monoclinic HfO₂ (P2₁/c), Ca–vacancy complex (CaHf–VO), O sublattice position coordinated by 3 Hf atoms, mean separation 2.08 Å, total spin magnetization 0 μB (charge state +2), 1 μB (charge state +1), metastable state of the +1 defect by HISS (remark: one charge is never the lowest (negative U); such values missed their lab check) -> energy released on relaxing charge state +2 from the equilibrium geometry of charge state +1 to its own 1.28 eV, electron–phonon coupling strength (Huang–Rhys factor) in charge state +2, from the geometry of charge state +1 42, ħΩ (charge +2, +2/+1 configuration coordinate) 26 meV, energy released on relaxing charge state +1 from the equilibrium geometry of charge state +2 to its own 1.24 eV, electron–phonon coupling strength (Huang–Rhys factor) in charge state +1, from the geometry of charge state +2 40, ħΩ (charge +1, +2/+1 configuration coordinate) 26 meV
Se1 Zn1, Ag at the Zn position (AgZn), N↑ − N↓ equivalent to 1 μB at q = 0 and 0 μB at q = -1 by DD-r²SCAN (remark: such values missed their lab check) -> energy released on relaxing charge state 0 from the equilibrium geometry of charge state -1 to its own 0.15 eV, electron–phonon coupling strength (Huang–Rhys factor) in charge state 0, from the geometry of charge state -1 9.0, ħΩ (charge 0, 0/-1 configuration coordinate) 13 meV, energy released on relaxing charge state -1 from the equilibrium geometry of charge state 0 to its own 0.18 eV, electron–phonon coupling strength (Huang–Rhys factor) in charge state -1, from the geometry of charge state 0 10, ħΩ (charge -1, 0/-1 configuration coordinate) 14 meV
InGaZnO4 (P2/m), Mg on Zn's site next to Zn on Ga's site, with its cations ordered, net spin 1 μB at charge 0 and 0 μB at charge -1 by HISS (remark: such values missed their lab check) -> energy released on relaxing charge state 0 from the equilibrium geometry of charge state -1 to its own 1.07 eV, electron–phonon coupling strength (Huang–Rhys factor) in charge state 0, from the geometry of charge state -1 31, ħΩ (charge 0, 0/-1 configuration coordinate) 30 meV, energy released on relaxing charge state -1 from the equilibrium geometry of charge state 0 to its own 1.32 eV, electron–phonon coupling strength (Huang–Rhys factor) in charge state -1, from the geometry of charge state 0 35, ħΩ (charge -1, 0/-1 configuration coordinate) 34 meV
cubic Sc₂O₃ (Ia3̄), Al at the Sc position (AlSc), Sc sublattice position coordinated by 6 O atoms, mean separation 2.12 Å, total spin magnetization 1 μB (charge state +1), 0 μB (charge state 0), metastable state of the +1 defect by HSE06 (remark: from an extrapolated curve; such values missed their lab check) -> energy released on relaxing charge state +1 from the equilibrium geometry of charge state 0 to its own 1.09 eV, electron–phonon coupling strength (Huang–Rhys factor) in charge state +1, from the geometry of charge state 0 23
A-La₂O₃, F at the O position (FO), O sublattice position coordinated by 6 La atoms, mean separation 2.73 Å, total spin magnetization 1 μB (charge state 0), 0 μB (charge state -1), metastable state of the -1 defect by r2SCAN (remark: one charge would lose its carrier to a band; such values missed their lab check) -> energy released on relaxing charge state 0 from the equilibrium geometry of charge state -1 to its own 0.53 eV, electron–phonon coupling strength (Huang–Rhys factor) in charge state 0, from the geometry of charge state -1 15, ħΩ (charge 0, 0/-1 configuration coordinate) 23 meV, ħΩ (charge -1, 0/-1 configuration coordinate) 19 meV
β-Si3N4 (P63/m), Mg on Si's site next to Ti on Si's site, net spin 0 μB at charge 0 and 1 μB at charge -1, in a metastable form at charge -1 by HSE06 (remark: such values missed their lab check) -> energy released on relaxing charge state -1 from the equilibrium geometry of charge state 0 to its own 3.10 eV
ordered Hf₀.₅Zr₀.₅O₂ (Pc), F at the O position (FO), O site, CN = 1 Hf + 2 Zr, ⟨d⟩ = 2.11 Å, M = 0 μB (q = +1) and 1 μB (q = 0), metastable geometry for q = +1 by DD-r²SCAN (remark: from an extrapolated curve; such values missed their lab check) -> energy released on relaxing charge state 0 from the equilibrium geometry of charge state +1 to its own 0.87 eV, electron–phonon coupling strength (Huang–Rhys factor) in charge state 0, from the geometry of charge state +1 19
α-Al₂O₃, Na at the Al position (NaAl), μ_tot(q = +2) = 2 μB, μ_tot(q = +1) = 3 μB, q = +1 in a metastable atomic configuration by HSE06 (remark: the spin is unsure; a lower electronic state was found; such values missed their lab check) -> energy released on relaxing charge state +2 from the equilibrium geometry of charge state +1 to its own 1.06 eV, electron–phonon coupling strength (Huang–Rhys factor) in charge state +2, from the geometry of charge state +1 12, ħΩ (charge +2, +2/+1 configuration coordinate) 81 meV, energy released on relaxing charge state +1 from the equilibrium geometry of charge state +2 to its own 4.94 eV, electron–phonon coupling strength (Huang–Rhys factor) in charge state +1, from the geometry of charge state +2 86, ħΩ (charge +1, +2/+1 configuration coordinate) 55 meV
Si, Sb–F complex (Sb_Si–Fᵢ), N↑ − N↓ equivalent to 0 μB at q = +2 and 1 μB at q = +1 by HISS (remark: one charge is never the lowest (negative U); the pair isn't bound at some charges; such values missed their lab check) -> energy released on relaxing charge state +2 from the equilibrium geometry of charge state +1 to its own 0.30 eV, electron–phonon coupling strength (Huang–Rhys factor) in charge state +2, from the geometry of charge state +1 9.9, ħΩ (charge +2, +2/+1 configuration coordinate) 31 meV, ħΩ (charge +1, +2/+1 configuration coordinate) 16 meV, emission FWHM at 0 K for hole capture in charge state +1 0.24 eV
bixbyite In₂O₃ (Ia3̄), Sn–vacancy complex (SnIn–VO), In sublattice position coordinated by 6 O atoms, mean separation 2.19 Å, total spin magnetization 1 μB (charge state +2), 0 μB (charge state +1) by HSE06 (remark: one charge is never the lowest (negative U); the pair isn't bound at some charges; such values missed their lab check) -> energy released on relaxing charge state +2 from the equilibrium geometry of charge state +1 to its own 0.84 eV, electron–phonon coupling strength (Huang–Rhys factor) in charge state +2, from the geometry of charge state +1 38, ħΩ (charge +2, +2/+1 configuration coordinate) 18 meV, ħΩ (charge +1, +2/+1 configuration coordinate) 20 meV
anatase (TiO₂), Mg at the Ti position (MgTi), N↑ − N↓ equivalent to 1 μB at q = -1 and 0 μB at q = -2 by HSE06 (remark: one charge is never the lowest (negative U); from an extrapolated curve; such values missed their lab check) -> energy released on relaxing charge state -1 from the equilibrium geometry of charge state -2 to its own 1.26 eV, electron–phonon coupling strength (Huang–Rhys factor) in charge state -1, from the geometry of charge state -2 29
rutile SnO2 (P42/mnm), vanadium (V, which isn't a vacancy) on Sn's site, net spin 0 μB at charge +1 and 1 μB at charge 0 by HISS (remark: such values missed their lab check) -> energy released on relaxing charge state +1 from the equilibrium geometry of charge state 0 to its own 1.00 eV, electron–phonon coupling strength (Huang–Rhys factor) in charge state +1, from the geometry of charge state 0 27, ħΩ (charge +1, +1/0 configuration coordinate) 31 meV, energy released on relaxing charge state 0 from the equilibrium geometry of charge state +1 to its own 1.43 eV, electron–phonon coupling strength (Huang–Rhys factor) in charge state 0, from the geometry of charge state +1 42, ħΩ (charge 0, +1/0 configuration coordinate) 29 meV
Si2N2O (Cmc21), Cu on Si's site, net spin 4 μB at charge +1 and 3 μB at charge 0 by r2SCAN (remark: one charge would lose its carrier to a band; from an extrapolated curve; such values missed their lab check) -> energy released on relaxing charge state +1 from the equilibrium geometry of charge state 0 to its own 0.42 eV, electron–phonon coupling strength (Huang–Rhys factor) in charge state +1, from the geometry of charge state 0 6.9
4H-SiC, As–Sc complex (AsSi–ScSi), on a hexagonal Si lattice site and a quasi-cubic Si lattice site, respectively, total spin moment 1 μB in the +1 charge state and 0 μB in the 0 charge state by HISS (remark: such values missed their lab check) -> energy released on relaxing charge state +1 from the equilibrium geometry of charge state 0 to its own 0.48 eV, electron–phonon coupling strength (Huang–Rhys factor) in charge state +1, from the geometry of charge state 0 8.1, ħΩ (charge +1, +1/0 configuration coordinate) 54 meV, energy released on relaxing charge state 0 from the equilibrium geometry of charge state +1 to its own 0.52 eV, electron–phonon coupling strength (Huang–Rhys factor) in charge state 0, from the geometry of charge state +1 8.5, ħΩ (charge 0, +1/0 configuration coordinate) 56 meV
As1 Ga1, Te–vacancy complex (TeAs–VAs), N↑ − N↓ equivalent to 1 μB at q = +1 and 0 μB at q = 0 by HSE06 (remark: one charge is never the lowest (negative U); such values missed their lab check) -> energy released on relaxing charge state 0 from the equilibrium geometry of charge state +1 to its own 0.49 eV
Al1 N1, Li at the Al position (LiAl), N↑ − N↓ equivalent to 1 μB at q = -1 and 0 μB at q = -2 by HISS (remark: such values missed their lab check) -> energy released on relaxing charge state -1 from the equilibrium geometry of charge state -2 to its own 0.94 eV, electron–phonon coupling strength (Huang–Rhys factor) in charge state -1, from the geometry of charge state -2 14, ħΩ (charge -1, -1/-2 configuration coordinate) 63 meV, energy released on relaxing charge state -2 from the equilibrium geometry of charge state -1 to its own 1.03 eV, electron–phonon coupling strength (Huang–Rhys factor) in charge state -2, from the geometry of charge state -1 13, ħΩ (charge -2, -1/-2 configuration coordinate) 70 meV
Ga1 N1, Ca–P complex (CaGa–PN), μ_tot(q = +2) = 1 μB, μ_tot(q = +1) = 0 μB, q = +1 in a metastable atomic configuration by r2SCAN (remark: it has rearranged away from the named sites; one charge is never the lowest (negative U); such values missed their lab check) -> energy released on relaxing charge state +2 from the equilibrium geometry of charge state +1 to its own 0.54 eV, electron–phonon coupling strength (Huang–Rhys factor) in charge state +2, from the geometry of charge state +1 18, ħΩ (charge +2, +2/+1 configuration coordinate) 25 meV, energy released on relaxing charge state +1 from the equilibrium geometry of charge state +2 to its own 0.65 eV, electron–phonon coupling strength (Huang–Rhys factor) in charge state +1, from the geometry of charge state +2 21, ħΩ (charge +1, +2/+1 configuration coordinate) 26 meV
2H-MoS₂ (P6₃/mmc), F at the S position (FS), N↑ − N↓ equivalent to 0 μB at q = +1 and 1 μB at q = 0 by DD-r²SCAN (remark: such values missed their lab check) -> energy released on relaxing charge state +1 from the equilibrium geometry of charge state 0 to its own 0.39 eV, electron–phonon coupling strength (Huang–Rhys factor) in charge state +1, from the geometry of charge state 0 12, ħΩ (charge +1, +1/0 configuration coordinate) 32 meV, energy released on relaxing charge state 0 from the equilibrium geometry of charge state +1 to its own 0.29 eV, electron–phonon coupling strength (Huang–Rhys factor) in charge state 0, from the geometry of charge state +1 13, ħΩ (charge 0, +1/0 configuration coordinate) 22 meV
rutile GeO₂, Co at the Ge position (CoGe), μ_tot(q = -1) = 0 μB, μ_tot(q = -2) = 1 μB, q = -2 in a metastable atomic configuration by r2SCAN (remark: a lower electronic state was found; one charge would lose its carrier to a band; such values missed their lab check) -> energy released on relaxing charge state -1 from the equilibrium geometry of charge state -2 to its own 0.97 eV, electron–phonon coupling strength (Huang–Rhys factor) in charge state -1, from the geometry of charge state -2 14, ħΩ (charge -1, -1/-2 configuration coordinate) 65 meV, ħΩ (charge -2, -1/-2 configuration coordinate) 60 meV, emission FWHM at 0 K for hole capture in charge state -2 0.62 eV
diamond (C), Al–H complex (Al_C–Hᵢ), N↑ − N↓ equivalent to 0 μB at q = 0 and 1 μB at q = -1 by DD-r²SCAN (remark: the pair isn't bound at some charges; such values missed their lab check) -> energy released on relaxing charge state 0 from the equilibrium geometry of charge state -1 to its own 1.77 eV
zircon (ZrSiO₄), F at the O position (FO), N↑ − N↓ equivalent to 0 μB at q = +1 and 1 μB at q = 0 by HSE06 (remark: one charge is never the lowest (negative U); from an extrapolated curve; such values missed their lab check) -> energy released on relaxing charge state 0 from the equilibrium geometry of charge state +1 to its own 0.81 eV, electron–phonon coupling strength (Huang–Rhys factor) in charge state 0, from the geometry of charge state +1 15
bixbyite Y₂O₃, Sc at the Y position (ScY), Y sublattice position coordinated by 6 O atoms, mean separation 2.28 Å, total spin magnetization 0 μB (charge state 0), 1 μB (charge state -1) by HISS (remark: such values missed their lab check) -> energy released on relaxing charge state 0 from the equilibrium geometry of charge state -1 to its own 1.43 eV, electron–phonon coupling strength (Huang–Rhys factor) in charge state 0, from the geometry of charge state -1 37, ħΩ (charge 0, 0/-1 configuration coordinate) 35 meV, ħΩ (charge -1, 0/-1 configuration coordinate) 34 meV
beta-Ga₂O₃, C–vacancy complex (CO–VO), 3-fold Ga-coordinated O site (mean distance 1.91 Å) and 4-fold Ga-coordinated O site (mean distance 2.01 Å), total magnetic moment 1 μB for q = +1 and 0 μB for q = 0, metastable configuration for q = 0 by HISS (remark: one charge is never the lowest (negative U); such values missed their lab check) -> energy released on relaxing charge state +1 from the equilibrium geometry of charge state 0 to its own 1.46 eV, electron–phonon coupling strength (Huang–Rhys factor) in charge state +1, from the geometry of charge state 0 41, ħΩ (charge +1, +1/0 configuration coordinate) 31 meV, energy released on relaxing charge state 0 from the equilibrium geometry of charge state +1 to its own 1.12 eV, electron–phonon coupling strength (Huang–Rhys factor) in charge state 0, from the geometry of charge state +1 34, ħΩ (charge 0, +1/0 configuration coordinate) 27 meV
Mg1 O1, Ni at the Mg position (NiMg), N↑ − N↓ equivalent to 0 μB at q = +2 and 1 μB at q = +1 by DD-r²SCAN (remark: a lower electronic state was found; such values missed their lab check) -> energy released on relaxing charge state +2 from the equilibrium geometry of charge state +1 to its own 1.51 eV, electron–phonon coupling strength (Huang–Rhys factor) in charge state +2, from the geometry of charge state +1 22, ħΩ (charge +2, +2/+1 configuration coordinate) 64 meV, energy released on relaxing charge state +1 from the equilibrium geometry of charge state +2 to its own 1.60 eV, electron–phonon coupling strength (Huang–Rhys factor) in charge state +1, from the geometry of charge state +2 24, ħΩ (charge +1, +2/+1 configuration coordinate) 60 meV
zinc-blende GaP (F-43m), Sb on Ga's site, net spin 0 μB at charge 0 and 1 μB at charge -1 by HISS (remark: from an extrapolated curve; such values missed their lab check) -> energy released on relaxing charge state -1 from the equilibrium geometry of charge state 0 to its own 0.36 eV, electron–phonon coupling strength (Huang–Rhys factor) in charge state -1, from the geometry of charge state 0 37
alpha-quartz SiO₂ (P3₂21), Sn–vacancy complex (SnSi–VSi), N↑ − N↓ equivalent to 0 μB at q = -2 and 1 μB at q = -3 by r2SCAN (remark: the same atoms are lower as another defect; a lower electronic state was found; it has rearranged away from the named sites; one charge is never the lowest (negative U); an unsure charge correction; from an extrapolated curve; such values missed their lab check) -> energy released on relaxing charge state -3 from the equilibrium geometry of charge state -2 to its own 3.39 eV
m-ZrO₂, C at the O position (CO), O sublattice position coordinated by 4 Zr atoms, mean separation 2.21 Å, total spin magnetization 1 μB (charge state -1), 0 μB (charge state -2) by r2SCAN (remark: one charge is never the lowest (negative U); such values missed their lab check) -> energy released on relaxing charge state -1 from the equilibrium geometry of charge state -2 to its own 0.85 eV, electron–phonon coupling strength (Huang–Rhys factor) in charge state -1, from the geometry of charge state -2 19, ħΩ (charge -1, -1/-2 configuration coordinate) 38 meV, energy released on relaxing charge state -2 from the equilibrium geometry of charge state -1 to its own 0.87 eV, electron–phonon coupling strength (Huang–Rhys factor) in charge state -2, from the geometry of charge state -1 18, ħΩ (charge -2, -1/-2 configuration coordinate) 39 meV
In1 P1, Ag at the In position (AgIn), N↑ − N↓ equivalent to 2 μB at q = 0 and 1 μB at q = -1 by DD-r²SCAN (remark: such values missed their lab check) -> energy released on relaxing charge state 0 from the equilibrium geometry of charge state -1 to its own 0.10 eV, electron–phonon coupling strength (Huang–Rhys factor) in charge state 0, from the geometry of charge state -1 7.0, ħΩ (charge 0, 0/-1 configuration coordinate) 11 meV, energy released on relaxing charge state -1 from the equilibrium geometry of charge state 0 to its own 0.11 eV, electron–phonon coupling strength (Huang–Rhys factor) in charge state -1, from the geometry of charge state 0 7.6, ħΩ (charge -1, 0/-1 configuration coordinate) 12 meV
Cd1 Te1, Ti at the Cd position (TiCd), N↑ − N↓ equivalent to 1 μB at q = +1 and 2 μB at q = 0 by r2SCAN (remark: such values missed their lab check) -> energy released on relaxing charge state +1 from the equilibrium geometry of charge state 0 to its own 0.21 eV, electron–phonon coupling strength (Huang–Rhys factor) in charge state +1, from the geometry of charge state 0 14, ħΩ (charge +1, +1/0 configuration coordinate) 14 meV, energy released on relaxing charge state 0 from the equilibrium geometry of charge state +1 to its own 0.21 eV, electron–phonon coupling strength (Huang–Rhys factor) in charge state 0, from the geometry of charge state +1 14, ħΩ (charge 0, +1/0 configuration coordinate) 14 meV
cuprite (Cu₂O), N at the O position (NO), N↑ − N↓ equivalent to 2 μB at q = +1 and 1 μB at q = 0 by HISS (remark: such values missed their lab check) -> energy released on relaxing charge state +1 from the equilibrium geometry of charge state 0 to its own 0.11 eV, electron–phonon coupling strength (Huang–Rhys factor) in charge state +1, from the geometry of charge state 0 8.6, ħΩ (charge +1, +1/0 configuration coordinate) 9 meV, energy released on relaxing charge state 0 from the equilibrium geometry of charge state +1 to its own 0.12 eV, electron–phonon coupling strength (Huang–Rhys factor) in charge state 0, from the geometry of charge state +1 10, ħΩ (charge 0, +1/0 configuration coordinate) 9 meV